Q: What does HSE06 ΔSCF on r2SCAN+rVV10 geometries give for a Ti atom (in C8H20N2Ti; bonded to 2 N, and to 2 O of the surface) of the adsorbed product of the step O-H* + O-Ti(NEt2)3* → (O)2Ti(NEt2)2* + HNEt2 (earlier: Ti(NEt2)4 binds at O-H and loses NEt2 as HNEt2) on hydroxylated anatase TiO2(001) slab with 4.7 terminally bound OH per nm² of surface (adsorbed at a surface density of 0.78 × 10¹⁴ per cm²) (remark: not checked against measurements; the real surface's full reconstruction is left out; the product may have lower forms; less sure for a transition metal in a compound)?
A: The core-level Ti 2p3/2 binding-energy shift (relative to Ti bonded to 4 N in gaseous Ti(NEt2)4) is 1.56 eV.